DFT results

compound, symmetry, case, theory, remark, substitution energy E_sub [eV]
LaZnPO, P4/nmm, "Bi-for-Zn substitution, -2.4% biaxial strain in the (001) plane (indexed on the ordered cell), 1 in 8", PW91, doubtful: it includes the strain energy of another functional's geometry, 4.11
GaAlAsSb, Pmm2, "Sn substituting for Sb, under -3% of biaxial strain in the (001) plane ({001} on the underlying tetragonal axes), 1 in 8", PBE, doubtful, 0.94